1. Co4Al3Ni3 (#156): DFT (r2SCAN) net magnetic moment 0.8 μB per atom
2. Cu3AgCd2Si2S4Te4 (C2): DFT (r2SCAN) calculated smallest direct gap 0.591 eV
3. CdHg3MgSe5 (C222): DFT (r2SCAN) formation energy -0.6 eV per atom
4. Ca5Bi2OSe (#123): DFT (PBEsol) formation energy -1.6 eV per atom